HISS gives orthorhombic As1 In5 N4 in Imm2, no. 44 a density of states within about 0.2 eV of the Fermi energy of 0.046 states/eV per atom.

hybrid DFT (HSE06) gives cubic Cu3 Nb1 in Pm$\bar{3}$m, no. 221 a computed VBM–CBM gap of 0.0 eV.

LAK predicts that orthorhombic Ba1 Ca1 Cu4 N2 Si4 in Cmmm, no. 65 (remark: doubtful: it includes the strain energy of another functional's geometry) has an energy of mixing ΔE$_{mix}$ (reference states: CaCu$_2$Si$_2$N and BaCu$_2$Si$_2$N, both in space group I4/mmm) of 23.93 meV/atom.

DFT (r2SCAN) gives trigonal As2 Be2 Li1 Na1 in P$\bar{3}$m1, no. 164 a m$_h$* (harmonic average over directions) of 0.358 m_e, a polycrystalline shear modulus in the Voigt-Reuss-Hill approximation of 38.03 GPa, a Hill-averaged Young's modulus of 90.82 GPa, an elastic constant C$_{11}$ of 179.4 GPa and an elastic constant C$_{12}$ of 40.28 GPa.

r2SCAN+rVV10 predicts that rhombohedral Cd5 S1 Se5 Zn1 in R3, no. 146 (biaxial ε$_∥$ = +1%, (0001) plane) has an energy relative to the unstrained structure of 1.513 meV/atom and a mean in-plane stress (negative in compression) of 0.899 GPa.

SevenNet-l3i5 (machine-learned potential) gives V4GaGe in P4/mmm (-2% biaxial strain in the (001) plane) (remark: without LO-TO splitting) an ω$_{max}$(Γ) of 289 cm⁻¹.

DFT-LDA gives rhombohedral Pt2 S1 Se1 Te2 in R3m, no. 160 (remark: doubtful: it includes the strain energy of another functional's geometry) an E$_f$ of 0.0 eV per atom.

r2SCAN+D3(BJ) gives rhombohedral N1 S1 Y1 Zn1 in R$\bar{3}$m, no. 166 an E$_f$ of -1.1 eV per atom.

GAM predicts that Zr2PtS2Se4 in P3m1 (remark: doubtful: it includes the strain energy of another functional's geometry) has an E$_f$ of -0.6 eV per atom.

HSE03 gives TiNi5 in Cmmm a density of states within about 0.2 eV of the Fermi energy of 0.615 states/eV per atom.

DFT (PBEsol) predicts that orthorhombic La2 Ni1 Si2 Zn1 in Pmm2, no. 25 (remark: doubtful: it relaxed to a cell whose proportions differ from the given one's by over 8%) has a lowest zone-center optical phonon frequency (negative if imaginary) of 68.51 cm⁻¹, an electron-phonon coupling constant λ of 0.665 and an electron mean free path at 300 K of 2.782 nm.

DFT (r2SCAN) gives monoclinic Ba1 Bi1 Sb2 in C2/m, no. 12 a mean atomic volume of 37 A^3/atom.

DFT (PBEsol) gives tetragonal Cu2 Mo1 in I4/mmm, no. 139 a density of states within about 0.2 eV of the Fermi energy of 0.617 states/eV per atom, an average Fermi velocity of 5.402 10⁵ m/s, a polycrystalline shear modulus in the Voigt-Reuss-Hill approximation of 72.48 GPa, a Hill-averaged Young's modulus of 194.5 GPa, an elastic constant C$_{11}$ of 304.8 GPa and an elastic constant C$_{12}$ of 143.6 GPa.

DFT (PBEsol) predicts that tetragonal Cu2 Ga1 In1 S4 in I$\bar{4}$, no. 82 has a lowest zone-center optical phonon frequency (negative if imaginary) of 76.03 cm⁻¹.

r2SCAN+rVV10 predicts that Sc4SeTe5 in R-3m has an E$_f$ of -1.5 eV per atom.

DFT (r2SCAN) predicts that cubic F3 In1 V1 in Pm$\bar{3}$m, no. 221 ((111) in-plane biaxial strain of -3%, no out-of-plane cell relaxation) has a total magnetic moment per atom of 0.0 Bohr magnetons per atom.